* diffusion of the Ti vacancy along the Σ13 (510)[001] symmetric tilt grain boundary in rock-salt TiN: PBEsol (remark: not checked against measurements) migration energy barrier in the [001] direction 2.98 eV, migration energy barrier in the [1-50] direction 3.82 eV, lowest-direction migration energy relative to bulk -1.04 eV, migration barrier in the easiest direction minus the bulk's, plus the segregation energy -1.50 eV
* ditungsten carbide (space group No. 162), vacancy-assisted Ga migration, on the W sublattice, in a pair with one W vacancy: PBEsol on r2SCAN geometries (remark: not checked against measurements; activation energies built on it missed their lab check) diffusion barrier along [001] 3.11 eV, upper bound on the barrier to 3D long-range migration, Em 3.64 eV, highest transition-state energy among the impurity hops, referenced to the ground-state impurity–vacancy complex 2.86 eV
* diffusion of the interstitial H along the Σ3 (112)[1-10] symmetric tilt grain boundary in CsCl-type RuAl: RPBE (remark: not checked against measurements) migration energy barrier in the [1-10] direction 0.48 eV, migration energy barrier in the [11-1] direction 0.52 eV, lowest-direction migration energy relative to bulk 0.29 eV, migration barrier in the easiest direction minus the bulk's, plus the segregation energy -0.01 eV
* diffusion of the interstitial N along the coincidence interface of RuAl(110) with Ti-terminated TiN(111), periodic interface cell with 13:21 surface cells, 11.3° between the lattices, TiN strain 1.7% × -1.2%: RPBE (remark: the same calculation in r2SCAN missed its lab check; an idealized interface) migration energy barrier in the [001] direction 2.08 eV, migration energy barrier in the [1-10] direction 2.08 eV, lowest-direction migration energy relative to bulk 0.44 eV, migration barrier in the easiest direction minus the bulk's, plus the segregation energy -1.75 eV
* TiC (space group Fm-3m), Ir migration by the interstitial mechanism: r2SCAN (remark: not checked against measurements) 3D migration barrier 1.58 eV, solution energy at the highest saddle point, relative to bulk Ir 9.39 eV
* molybdenum phosphide (space group No. 187), vacancy-assisted Cr migration, on the Mo sublattice, in a pair with one Mo vacancy: RPBE on r2SCAN geometries (remark: not checked against measurements; activation energies built on it missed their lab check) migration barrier within the (001) plane 3.78 eV, upper bound on the barrier to 3D long-range migration, Em 5.06 eV, highest transition-state energy among the impurity hops, referenced to the ground-state impurity–vacancy complex 2.22 eV
* niobium (space group No. 229), interstitial Cr (Cr_i) diffusion: optB86b-vdW on r2SCAN geometries (remark: not checked against measurements; activation energies built on it missed their lab check) 3D migration barrier 0.12 eV
* hafnium nitride (space group No. 225), vacancy-assisted Be migration, on the Hf sublattice, in a pair with one Hf vacancy: PBEsol on r2SCAN geometries (remark: not checked against measurements; activation energies built on it missed their lab check) 3D migration barrier 3.53 eV, highest transition-state energy among the impurity hops, referenced to the ground-state impurity–vacancy complex 0.65 eV
* theta-alumina, interstitial Si (Si_i) diffusion, path: the lowest for long-range travel along one line, charge 0: PBEsol (remark: not checked against measurements) migration barrier 0.26 eV, migration volume ΔVm = ∂Em/∂P -1.4 Å³, biaxial strain sensitivity of the activation energy for migration, (001) plane, tension positive 21 meV/%, strain coefficient of the migration energy under uniaxial tension along [100] -15 meV/%
* tantalum nitride (space group No. 187), interstitial Sb (Sb_i) diffusion: RPBE on r2SCAN geometries (remark: not checked against measurements) migration barrier within the (001) plane 4.55 eV, upper bound on the barrier to 3D long-range migration, Em 5.99 eV, solution energy at the highest saddle point, relative to bulk Sb 18.36 eV, energy of the true interstitial relative to the lowest-energy configuration, in which it occupies a host site 2.78 eV, migration barrier for purely interstitial diffusion, without occupying a host lattice site 2.35 eV
* trinickel silicide (space group No. 221), vacancy-assisted Ta migration, on the Ni sublattice, in a pair with one Ni vacancy: RPBE on r2SCAN geometries (remark: not checked against measurements; an upper bound; activation energies built on it missed their lab check) 3D migration barrier 0.85 eV, highest transition-state energy among the impurity hops, referenced to the ground-state impurity–vacancy complex 0.43 eV
* aluminum (space group No. 225), vacancy-assisted La migration, on the Al sublattice, in a pair with one Al vacancy: RPBE on r2SCAN geometries (remark: not checked against measurements) 3D migration barrier 0.65 eV, highest transition-state energy among the impurity hops, referenced to the ground-state impurity–vacancy complex 0.01 eV, vacancy–solute binding energy, positive for attraction 0.63 eV
* hafnium carbide (space group No. 225), vacancy-assisted Pt migration, on the Hf sublattice, in a pair with one Hf vacancy: RPBE on r2SCAN geometries (remark: not checked against measurements; an upper bound; activation energies built on it missed their lab check) 3D migration barrier 5.78 eV, highest transition-state energy among the impurity hops, referenced to the ground-state impurity–vacancy complex 4.00 eV
* divanadium nitride (space group No. 162), interstitial Mn (Mn_i) diffusion: PBEsol on r2SCAN geometries (remark: not checked against measurements; a lower path may be missing) migration barrier within the (001) plane 1.32 eV, upper bound on the barrier to 3D long-range migration, Em 1.79 eV, solution energy at the highest saddle point, relative to bulk Mn 5.04 eV
* tantalum hemicarbide (space group No. 164), interstitial Zn (Zn_i) diffusion: optB86b-vdW on r2SCAN geometries (remark: not checked against measurements) migration barrier within the (001) plane 3.57 eV, upper bound on the barrier to 3D long-range migration, Em 4.29 eV, solution energy at the highest saddle point, relative to bulk Zn 8.18 eV
* cubic indium phosphide (space group No. 216), interstitial Sn (Sn_i) diffusion, path: the lowest for long-range travel, charge 0: PBEsol migration barrier 0.73 eV
* diffusion of the interstitial F along the Σ5 (310)[001] symmetric tilt grain boundary in CsCl-type NiAl: r2SCAN (remark: not checked against measurements; a path might leave an antisite behind) migration energy barrier in the [1-30] direction 1.58 eV, lowest-direction migration energy relative to bulk 0.43 eV, migration barrier in the easiest direction minus the bulk's, plus the segregation energy -1.84 eV
* Ta4N5 (space group No. 87), interstitial In (In_i) diffusion: RPBE on r2SCAN geometries (remark: not checked against measurements; a lower path may be missing) diffusion barrier along [001] 4.03 eV, upper bound on the barrier to 3D long-range migration, Em 4.65 eV, solution energy at the highest saddle point, relative to bulk In 9.13 eV
* diffusion of the pair of substitutional W and a vacancy on Si sites along the (211) twin boundary in C11b MoSi2: PBEsol (remark: not checked against measurements) migration energy barrier in the [1-20] direction 3.05 eV, migration energy barrier in the [21-5] direction 3.53 eV, lowest-direction migration energy relative to bulk 1.93 eV
* Ta2AlC (space group No. 194), vacancy-assisted Ir migration, on the Al sublattice, in a pair with one Al vacancy: PBEsol on r2SCAN geometries (remark: not checked against measurements; activation energies built on it missed their lab check) migration barrier within the (001) plane 0.85 eV, highest transition-state energy among the impurity hops, referenced to the ground-state impurity–vacancy complex 0.85 eV
* Ta5N6 (space group P63/mcm), Os migration by the interstitial mechanism: optB86b-vdW on r2SCAN geometries (remark: not checked against measurements; may be a little too low, as the path may rely on the cell's periodic images) migration barrier within the (001) plane 3.15 eV, upper bound on the barrier to 3D long-range migration, Em 4.67 eV, solution energy at the highest saddle point, relative to bulk Os 8.47 eV
* niobium disilicide (space group No. 180), vacancy-assisted Y migration, on the Nb sublattice, in a pair with one Nb vacancy: PBEsol on r2SCAN geometries (remark: not checked against measurements; an upper bound; activation energies built on it missed their lab check) diffusion barrier along [001] 4.79 eV, upper bound on the barrier to 3D long-range migration, Em 4.98 eV, highest transition-state energy among the impurity hops, referenced to the ground-state impurity–vacancy complex 4.33 eV
* TiSi (space group Pnma), Au migration by the interstitial mechanism, axes b < c < a: optB86b-vdW on r2SCAN geometries (remark: not checked against measurements) diffusion barrier along [010] 1.98 eV, 3D migration barrier 2.36 eV, solution energy at the highest saddle point, relative to bulk Au 6.17 eV, energy of the true interstitial relative to the lowest-energy configuration, in which it occupies a host site 0.48 eV, migration barrier for purely interstitial diffusion, without occupying a host lattice site 1.50 eV
* hafnium (space group No. 194), vacancy-assisted Ir migration, on the Hf sublattice, in a pair with one Hf vacancy: r2SCAN (remark: not checked against measurements) migration barrier within the (001) plane 1.00 eV, upper bound on the barrier to 3D long-range migration, Em 1.18 eV, highest transition-state energy among the impurity hops, referenced to the ground-state impurity–vacancy complex 1.00 eV, vacancy–solute binding energy, positive for attraction 0.21 eV